Calculated properties

With one-shot HSE06 on r2SCAN+rVV10 orbitals and geometries, we obtain for an unsupported (110) nanosheet comprising 6 cationic layers of t-HfO$_{2}$ (P42/nmc) (indexed on a 3.6 × 3.6 × 5.2 Å cell, with 1 × (O added as a peroxide) on each face per 26 Å² cell) (remark: not checked against measurements; it may have no barrier to the lower form; only metastable) a surface energy (mean of both faces, relative to the crystal and free O2 at 0 K) of 1.89 J/m^2 and a formation energy relative to monoclinic P21/c bulk and gas-phase O$_{2}$ at 0 K of 667.9 meV per cation.

With r2SCAN+rVV10, we obtain for a freestanding (101)-oriented Hf$_{0.5}$Zr$_{0.5}$O$_{2}$ thin film 8 cation layers thick, cut from the ferroelectric orthorhombic Pca2_1 phase (polar axis c, Hf and Zr in alternate planes, with 2 H2O taken up on each face and 1 × (H⁺ taken off on the positive face and H⁺ added on the negative face) per 37 Å² cell) (remark: not checked against measurements) a surface energy (mean of both faces, relative to the crystal and free H2O at 0 K) of 0.35 J/m^2, a formation energy relative to monoclinic P21/c bulk and gas-phase H$_{2}$O at 0 K of 139.4 meV per cation, an energy of the parent bulk crystal relative to the bulk monoclinic (P21/c) phase of 38.7 meV per cation and an E$_{ads}$(H$_{2}$O) per cell vs. the bare slab (negative = favourable) of -8.527 eV.

Calculations on a free-standing (100) film of 6 cation layers cut from non-polar orthorhombic (Pbcn) ZrO2 (indexed on a 5.0 × 5.6 × 5.2 Å cell, at +1.5% biaxial strain, bare) with r2SCAN+rVV10 (remark: not checked against measurements; the Pbcn crystal isn't quite a minimum) yield a surface energy (mean of both faces, relative to the equally strained crystal) of 2.12 J/m^2, a formation energy from unstrained monoclinic (P21/c) bulk of 807.8 meV per cation and a magnitude of the vacuum-level offset between the two faces of 0.00 eV.